First-principles data

An atomically thin sheet of ZrSn2Se6 was studied in DFT (PBEsol), where its E_form equals -0.6 eV/atom. HfTiSi4 (F222) was studied in r2SCAN meta-GGA (remark: doubtful: it includes the strain energy of another functional's geometry), where its E_form equals -0.5 eV/atom. V3Ga (Cmmm) was studied in DFT-LDA (remark: doubtful: it includes the strain energy of another functional's geometry), where its E_form equals -0.1 eV/atom. AlSb (aluminum antimonide) (Pa-3) was studied in DFT-LDA (remark: doubtful: it includes the strain energy of another functional's geometry), where its E_form equals -0.1 eV/atom. In experiments on AlSb (sphalerite, F-43m), the formation enthalpy is -0.2697 eV/atom (298 K, extrapolated from 800 K with constant ΔCp, solid-electrolyte emf). Within DFT (PBE), Au2PbPSb (Amm2) is found to have an E_form of 0.0 eV/atom. Within DFT (PBE), anti-NiAs-type niobium nitride is found to have an E_form of -1.2 eV/atom. When NbN (phase not stated) is measured, the formation enthalpy is -59 kcal/mol (298 K). Within DFT (PBEsol), Au4Hf3 (R-3) is found to have an E_form of -0.5 eV/atom. InTiN2 (C2/m) was studied in MACE-MPA-0 (machine-learned potential), where its E_form equals -0.5 eV/atom. Within DFT (PBE), Al2YScO6 (P-3m1) is found to have an E_form of -3.2 eV/atom. Within PBE+U, W2CrNaO8 (P2/c) is found to have an E_form of -2.3 eV/atom. HfZrN2 (P4/mmm) was studied in MS2, where its E_form equals -1.9 eV/atom. Cs2CO3 (cesium carbonate) (P6_3/mcm) was studied in rSCAN, where its E_form equals -1.8 eV/atom. As measured, Cs2CO3 (P21/c) has a formation enthalpy of -1.965 eV/atom (298 K). Al3CuPt (P3m1) was studied in DFT (PBEsol), where its E_form equals -0.6 eV/atom. Within rSCAN, InBP2 (P-4m2) is found to have an E_form of 0.0 eV/atom. A sheet of Ti2Te3S was studied in DFT (PBEsol), where its E_form equals -0.7 eV/atom. Within DFT (PBEsol), WHfO4 (Pnc2) is found to have an E_form of -2.6 eV/atom. GaP (R-3m) was studied in PBE+D3 (remark: doubtful: it includes the strain energy of another functional's geometry), where its E_form equals -0.3 eV/atom. In the lab, GaP (F-43m) shows a formation enthalpy of -101 kJ/mol, or -0.523 eV/atom. Within MACE-MPA-0 (machine-learned potential), ZnCdSiO4 (Imma) is found to have an E_form of -1.8 eV/atom. SnGe2Te3 (Cm) was studied in DFT (PBE), where its E_form equals -0.1 eV/atom. MoSnNa2O6 (R-3) was studied in LAK (remark: doubtful: it includes the strain energy of another functional's geometry), where its E_form equals -2.1 eV/atom. WCr6Sr4O16 (C2) was studied in PBE+U, where its E_form equals -2.4 eV/atom. Within MACE-MPA-0 (machine-learned potential), TaWCSi (R3m) is found to have an E_form of -0.2 eV/atom. Within MS2, SnGeSi6 (Cm) (Cm order with 67% unlike pairs) (remark: doubtful: it includes the strain energy of another functional's geometry) is found to have an E_form of 0.1 eV/atom. InCu2ScO4 (C2/m) was studied in DFT (PBE) (remark: doubtful: it includes the strain energy of another functional's geometry), where its E_form equals -1.7 eV/atom.